We ran ωB97M-V/C-PCM//B3LYP-D4 on the breaking of the Y-O bond in a cluster model of Y2O3, Y(OH)F(H2O)-OY(OH)2(H2O), on reaction with HF2⁻ in the aqueous phase (pathway with the entering group first bound to the metal, at 1 M etchant with 3 more explicit waters) (remark: this method missed its lab check; the metal has fewer neighbors than in many solids, so may react far more easily than its film; the metal may hold too few waters; ωB97M-V's barriers on metals are below measured ones; forms with a further bridge, which can be much lower, were left out) and found that its Gibbs free energy barrier at 25 °C (largest rise from the reactants or any preceding minimum) is 46.6 kJ/mol and its decadic logarithm of the Eyring–Polanyi rate per bond in s⁻¹ at 25 °C with etchant at 1 mol dm⁻³ is 4.6.
When an O atom (bonded to C, and to Ta of the surface; one of 2 alike) of intact adsorbed CO2 on clean c-TaN(100) with a distorted structure (surface concentration Γ = 0.65 nm⁻²) is calculated with RPBE ΔSCF on r²SCAN+rVV10 geometries (remark: its lab check passed, but had no case like this; the thin slab distorts; the surface is metastable, as it has a lower form; the slab is probably too thin, so it may be 0.4 eV off; a bond of the surface opens), the O 1s BE (vs. EF, one-point calibration to experiment) is 531.13 eV.
We ran rev-vdW-DF2 on one Re atom on an otherwise adsorbate-free monoclinic HfO2(-111) slab (no chemical reaction with the support) (remark: the same calculation in r2SCAN+rVV10 missed its lab check; rests on an intact structure that is metastable against reacting with the surface) and found that its atomic binding energy to the surface, referenced to the atom in vacuum (positive if bound) is 2.19 eV.
We ran rev-vdW-DF2 on an ordered monolayer of the carboxylic acid C13H23F3O2 (R-COOH → RCOO* + ½ H2, R = 12,12,12-trifluorododecyl) on bare Ag(111) (4.63 molecules per nm², 1 per cell) (remark: this kind of calculation missed its lab check; such changes were mostly too negative) and found that its ΔΦ is 1.09 eV.
When a F–S defect pair (F_{O}–S_{O}) in α-quartz SiO2 (total spin moment of 1 μB in the 0 charge state and 0 μB in the -1 charge state, with a metastable structure in the -1 charge state) is calculated with DD-r²SCAN (remark: one charge is never the lowest (negative U)), the mass-weighted lattice relaxation ΔQ between the 0 and -1 charge states is 7.76 amu^½ Å and the largest atomic displacement between the 0 and -1 charge states is 0.60 Å.
We ran r²SCAN+rVV10 on the reaction Hf* + 4 F* + 2 CH3OH(g) → Hf vacancy + HfF2(OCH3)2(g) + 2 HF(g) at a top Hf atom (originally bonded to 6 F; already out on the surface, 6.3 Å from its lattice site) on fluorinated m-HfO2(-111), F areal density 18.3 × 10¹⁴ cm⁻² (surface: rebuilt, cell area: 1.31 nm²) (remark: this method missed its lab check on which materials etch; the surface has many rebuilt forms, and lower ones may exist; the surface is metastable, as it has a lower form) and found that its total reaction energy per atom removed is 3.40 eV.
When an O vacancy near the interface of HfO2/SiO2 on Si(001) (model 2) (amorphous SiO2 at its second interface with HfO2 (interface 3), 0.1 Å into the SiO2, site with 1 bonds to Hf and 1 to Si) is calculated with TASK (remark: one site in one model; a nearby site is lower; a lower state of another sort isn't counted; includes a wider rearrangement of the stack; not converged with the cell's size; the same calculation in HSE06 missed its lab check), the ε(+2/0) − E_VBM, Si is 0.39 eV.
When a Zn atom (bonded to 4 O; 3.91 Å from the defect) at an O vacancy (charge 0; the missing O was bonded to 2 Ga and 1 Zn; nearest metals Zn at 1.6 Å, Ga at 1.7 Å, Ga at 2.4 Å, Ga at 3.1 Å and Ga at 3.2 Å) in amorphous oxide of Ga and Zn in the atomic ratio 2:1 is calculated with HSE06 on r²SCAN geometries (remark: such values missed their lab check; a learned potential made the glass), the ⁶⁷Zn NMR quadrupolar coupling parameter C_Q is -25.0 MHz.
We ran RPBE//rev-vdW-DF2 on AlH(CH3)2(ads) → AlH(CH3)(ads) + CH3(ads) on mixed-terminated (Al/Ru) RuAl(110) (remark: it probably has a faster way to split; the saddle is mainly another motion than the bond's breaking) and found that its energy barrier for the surface reaction from the adsorbed initial state is 0.07 eV and its saddle-point energy with respect to the gaseous reactant is -1.90 eV.
When the aqueous oxidation of the Si-P bond of Si(OH)3-PH2 (a cluster model of phosphorus-doped silicon) by peracetic acid (3 additional explicit water molecules, 1 M etchant, stepwise oxidation) is calculated with ωB97M-V/SMD//B3LYP-D4 (remark: this method missed its lab check; B3LYP-D4 and ωB97M-V disagree, so the saddle may be misplaced), the electronic part (gas phase) of the Gibbs activation barrier at 25 °C is 38.9 kJ/mol, the implicit solvation term in ΔG‡ (25 °C) is -7.0 kJ/mol, the ΔZPE‡ at 25 °C is 4.8 kJ/mol, the thermal enthalpy term ΔH‡_therm of the Gibbs energy of activation at 25 °C is -0.4 kJ/mol and the entropy correction (-TΔS) to the Gibbs activation energy at 25 °C is 51.9 kJ/mol.
We ran r²SCAN on an H atom (of a hydroxyl; nearest O at 0.971 and 1.90 Å; its O has Ga at 1.99 Å (which has 5 O), In at 2.29 Å (6 O)) at interstitial H (charge -1; as a hydroxyl; nearest metals Ga at 2.4 Å, In at 2.5 Å, In at 2.6 Å, Ga at 3.1 Å and In at 3.2 Å) in amorphous oxide of In and Ga in the atomic ratio 1:1 (remark: such values missed their lab check, which had only other elements; a learned potential made the glass; metals trap two of the electrons, and in HSE06 such forms are almost never as stable as charge +1; includes a lasting rearrangement of the glass) and found that its ²H quadrupole coupling constant C_Q is 0.274 MHz and its asymmetry parameter η of the electric field gradient tensor is 0.02.
When GaP (F-43m) with Si on 3.12% of the Ga sites (7.7×10²⁰ cm⁻³) (periodic array of neutral dopants, at the undoped r2SCAN lattice, no spin-orbit coupling) is calculated with TASK on r²SCAN geometries (remark: the same calculation in HSE06 missed its lab check), the computed band gap change of the undoped host at the same electron concentration in a jellium background is -0.023 eV.
When a B–O defect pair (B_{Si}–O_{i}) in 4H-SiC (P63mc, No. 186) (4H polytype, charge -1, Cs symmetry, local vibrational mode: the highest of 5, shared by the defect's O and B) is calculated with r²SCAN, the mode kinetic energy fraction on the defect O is 0.57, the kinetic energy distribution (KED) fraction for one carbon atom 1.42 Å from the defect's oxygen is 0.24, the mode kinetic energy fraction on the defect B is 0.16 and the tilt of the defect O atom's oscillation direction away from the c-axis is 68 deg.
When the aqueous reaction in which H2O2 combined with NH3 oxidizes the silicon–silicon bond of SiH(SiH3)(OH)-SiH3 (a molecular model of silicon) (3 more explicit waters, c(etchant) = 1 mol/L, etchant preassembled, oxidation in multiple steps) is calculated with r²SCAN-D4/SMD//B3LYP-D4 (remark: this method missed its lab check; the change with temperature is unreliable), the log10 of the per-bond transition state theory rate in s⁻¹ at 80 °C with 1 M preformed etchant complex is 6.5.
We ran HSE06 on Al on Si's site in ZrSiO4 (I41/amd) (charge 0, spin 1/2, about Cs symmetry, nucleus: O with 1 Si at 1.63 Å and 2 Zr at 2.13 to 2.31 Å, 2.8 Å from the atom with the most spin, mean of 2 alike) (remark: a lower, rearranged state exists) and found that its integrated p spin density inside the atomic PAW sphere is 0.026 electrons.
We ran r²SCAN on an O atom (bonded to 2 In and 2 Zn; 3.82 Å from the defect) at interstitial H (charge -1; as a hydroxyl; nearest metals Zn at 2.4 Å, Zn at 2.4 Å, Zn at 2.4 Å, Zn at 2.4 Å and In at 2.5 Å) in amorphous oxide of In and Zn in the atomic ratio 1:2 (remark: not checked against measurements; a learned potential made the glass; it may ionize in a larger cell; metals trap two of the electrons, and in HSE06 such forms are almost never as stable as charge +1; without the cell's charged background, about 0.2 eV higher per unit of positive charge; with the core hole its sign may differ) and found that its O 1s binding energy shift in the initial-state approximation, relative to the O mean in the pristine film is -0.45 eV and its initial-state oxygen 1s core-electron binding energy minus that of the same atom without the defect is 0.01 eV.